DFT results

| compound | system | method | shortest bond from adsorbate Ru to surface Ru [Å] | shortest bond from adsorbate C to surface Ru [Å] | shortest bond from adsorbate H to surface Ru [Å] | shortest bond from adsorbate O to surface Ru [Å] | longest Ru-C bond length within the adsorbate [Å] | C-H bond length within the adsorbate [Å] |
|---|---|---|---|---|---|---|---|---|
| Ru(C2H5)Cp(CO)2 adsorbed on Ru(10-15) precovered with 4.1 C2H5 per nm² | A = 1.69 nm² | rev-vdW-DF2 | 2.67 | 1.94 | 1.80 | 2.25 | 2.29 | 1.22 |